Crystal & System & Theory & Remark & Transition level above valence band of amorphous InGaZnO4 (+6/+5) [eV] & Transition level above valence band of amorphous InGaZnO4 (+5/0) [eV] \\
\hline
nitrogen substituting for oxygen together with added hydrogen near the amorphous SiO₂/amorphous InGaZnO₄ interface & within non-crystalline InGaZnO₄, 6.5 Å from interface no. 1 & DFT-r2SCAN & one site in one model; the glass itself may hold the carrier; the passivant doesn't stay bonded at the defect; includes a wider rearrangement of the stack; an unsure charge correction; the same calculation in HSE06 missed its lab check & 1.04 & 1.20 \\